zinc-blende AsGa (space group F-43m), substitutional Zr on the Ga site, charge 0, spin 1/2, about D2 symmetry, nucleus: Zr with 4 As at 2.61 Å, part of the defect and with the most spin by PBEsol on HSE06 geometries (remark: hardly checked against measurements for such a metal; much of the isotropic part may be the PAW potential's error; the isotropic part is numerically unsure by about 3 MHz; the orbital term is left out, and may be large; the isotropic part lacks core polarization) → ⁹¹Zr isotropic hyperfine coupling constant 39.2 MHz
a-In-Ga-O (cation ratio In:Ga = 2:1), O atom (neighbours Ga at 1.89 Å (which has 4 O), Ga at 1.94 Å (4 O), In at 2.39 Å (6 O); 3.24 Å from the defect) at an O vacancy (charge 0; the missing O was bonded to 1 In and 2 Ga; nearest metals In at 1.7 Å, Ga at 1.8 Å, Ga at 2.5 Å, Ga at 3.3 Å and In at 3.4 Å) by r²SCAN with half a core hole (remark: such values missed their lab check; a learned potential made the glass; includes a lasting rearrangement of the glass) → O K-edge NEXAFS onset shift referenced to the same atom without the defect 0.21 eV, change in oxygen K-edge X-ray absorption centroid energy from that of the same atom without the defect -0.29 eV
Si(111) surface with each outermost Si atom capped by one H atom, surface Si atom (bonded to 3 Si, and to S of the adsorbate; level with the adsorbate-free surface's top heavy atom) beside reacted atomic S (turned into SH (with H from the slab, on Si)), θ = 0.87 nm⁻² by PBEsol ΔSCF on r²SCAN+rVV10 geometries (remark: its lab check passed, but had no case like this; other products may be lower) → Si 2p3/2 core ionization energy (relative to the vacuum level of the surface with no adsorbate, calibrated using one experimental peak) 104.63 eV, Si 2p3/2 CLS relative to the substrate component 0.51 eV
one H atom on free-standing graphene with a six-atom hole (one ring) whose 6 rim atoms each carry one H by r²SCAN+rVV10 (remark: changing places with one of the sheet's atoms may be far easier; changing places with one of the sheet's atoms is probably far easier) → zero-point correction to the translocation barrier relative to the initial adsorption site -0.25 eV
rhombohedral LaAlO3 (space group R-3c), Mg on Al's site next to N on O's site, charge +2 by r2SCAN → Bader atomic charge at a single O site (distance to defect centre: 3.4 Å) -1.56 e, Bader atomic charge at a single O site (distance to defect centre: 3.6 Å) -1.52 e, Bader atomic charge at a single O site (distance to defect centre: 4.2 Å) -1.58 e, Bader atomic charge at a single O site (distance to defect centre: 4.7 Å) -1.55 e, Bader atomic charge at a single O site (distance to defect centre: 5.4 Å) -1.55 e
hexagonal La2O3, substitutional Fe on the La site, charge +3, spin 2, about C1 symmetry, nucleus: O with 1 Fe at 1.71 Å and 3 La at 2.63 to 2.87 Å, 1.71 Å from the atom with the most spin by HSE06 (remark: this charge is never the stable one; a lower, rearranged state exists) → integrated p spin density inside the atomic PAW sphere 0.100 electrons
GaInO4Zn (space group P2/m), substitutional Al on the Ga site paired with a vacancy on the Zn sublattice, cation-ordered structure, total magnetic moment 0 μB for q = 0 and 1 μB for q = -1, metastable configuration at q = 0 by HSE06 (remark: one charge is never the lowest (negative U); may be a broken-symmetry spin state; such energies were too low in their lab check) → vertical PL energy, conduction band electron captured by the defect at q = 0 1.06 eV, vertical photoionisation energy for electron release from charge state -1 2.93 eV, vertical emission energy for radiative capture of a hole by the defect in charge state -1 0.09 eV, vertical optical ionization energy, hole to the valence band, initial charge state 0 1.96 eV
α-cristobalite SiO2(101) with 4.9 single silanols per nm², loss peak (mostly the O-H stretch of OH bonded to La) in the infrared difference spectrum (after less before, reacting groups only, field normal to the surface, 20 cm-1 line width) of the step La-O-H* + HfCl4 → La-O-HfCl3* + HCl (earlier: LaCp3 binds at O-H and loses Cp as CpH, then H2O replaces the grafted group's Cp with OH, releasing CpH (twice)), 1.6 nm² cell by r²SCAN+rVV10 (remark: such values missed their lab check in r2SCAN+rVV10; other bonds also changed, which the equation doesn't show; the product may have lower forms) → ν̃_harm 3867 cm-1
amorphous multicomponent oxide with In, Ga and Zn cations in a mole ratio of 3:2:1, Zn atom (with a share of the trapped electrons; neighbours O at 1.91, 2.01 and 2.17 Å; nearest metal Ga at 2.39 Å; 1.48 Å from the defect) at an O vacancy with one H 3.5 Å away (charge -1; as H on metal; the missing O was bonded to 1 Ga and 3 Zn; the metals nearest to the vacant site are Zn at 1.5 Å, Ga at 1.7 Å, Zn at 2.0 Å, In at 3.3 Å and Ga at 3.5 Å) by LAK ΔSCF on r²SCAN geometries (remark: not checked against measurements; a learned potential made the glass; metals trap two of the electrons, and in HSE06 such forms are almost never as stable as charge +1; without the cell's charged background, about 0.2 eV higher per unit of positive charge) → Zn 2p XPS binding energy shift vs. the mean over Zn atoms in the defect-free film 0.06 eV
monoclinic ZrO2 (space group P21/c), C on O's site next to Si on Zr's site, in its lowest form at each charge by DD-r²SCAN (remark: not checked against measurements) → lowest eigenvalue of the elastic dipole tensor in charge state -2, with the Fermi level at the VBM (positive for lattice expansion) 0.8 eV, P_2 (principal elastic dipole components ordered P_1 ≤ P_2 ≤ P_3, positive = expansive), q = -2, E_F = E_VBM 14.1 eV, elastic dipole tensor, max. principal value (q = -2, E_F at VBM, > 0 for expansion) 17.3 eV
cubic rocksalt (B1) Zn0.67Mg0.33O doped with aluminum on 12.5% of the cation sites, charge-balanced by vacancies on 6.25% of the cation sites, 0 GPa, Zn23Mg16Al6O48 quasirandom supercell, single configuration by r2SCAN (remark: not checked against measurements) → a 4.208 angstrom
O3≡Si• dangling bond near the SiO2/Si0.5Ge0.5(001) interface, with the Si0.5Ge0.5 pseudomorphically strained to Si, 3.6 Å into the amorphous SiO2 from interface 2, total charge 0, reaction: Si• + H2S → Si-SH + H by RPBE + transition-state theory with a kT/h prefactor (remark: one path at one site in one model; an end point may not be fully relaxed; no saddle lies above both ends; not checked against measurements) → base-10 logarithm of the zero-point-corrected forward rate in s⁻¹ at 125 °C 10.9, base-10 logarithm of the zero-point-corrected forward rate in s⁻¹ at 400 °C 11.9
N-covered Ru(10-10) at a coverage of 8.7 N atoms/nm², starting from the clean surface, removal of one surface atom as Ru(g), cell area 0.92 nm² by RPBE//r²SCAN+rVV10 (remark: not checked against measurements; an upper bound; its electronic state is in doubt; r2SCAN+rVV10's magnetism here may be an artefact) → lowest removal energy found among the sites, with any ligands supplied by the surface 6.56 eV
regular Si-N bond at the nitrogen-treated SiO2/4H-SiC interface, polar faces, 1.2 Å into the 4H-SiC from interface 2, the C face, (000-1), of 4H-SiC against nitrided SiO2, total charge 0, reaction: among the atoms of Si-N + H2O, a step that breaks O-H and forms N-H and Si-O by HSE06 (remark: one path at one site in one model; not checked against measurements) → energy of the reaction-path starting point relative to the neutral site and H2O at infinite separation 1.15 eV, E_FS − E(site⁰) − E(H2O, gas) 1.24 eV
monolayer MoS2 with top-side S vacancies at one per 16 top S sites, etch step CH3Cl(g) → CH3 (near the surface, with no covalent bond to it) + Cl (on 3 Mo) (CH3Cl breaking its C-Cl bond), in-plane cell area of 1.40 nm² by r²SCAN+rVV10 → scissile Cl–C bond length in the transition structure 2.23 angstrom, lower-bound value of the transition structure's imaginary frequency 267 cm-1
a-Ga-Zn-O (cation ratio Ga:Zn = 2:1), Ga atom (with a share of the trapped electrons; neighbours O at 1.89, 1.90 and 2.06 Å; nearest metal Ga at 2.43 Å; 1.8 Å from the defect) at an O vacancy (charge 0; the missing O was bonded to 3 Ga; nearest metals Ga at 1.3 Å, Ga at 1.8 Å, Ga at 2.9 Å, Zn at 3.4 Å and Ga at 3.5 Å) by LAK on r²SCAN geometries (remark: such values missed their lab check; a learned potential made the glass; includes a lasting rearrangement of the glass) → ⁷¹Ga quadrupolar coupling constant C_Q 31.7 MHz, EFG tensor asymmetry 0.87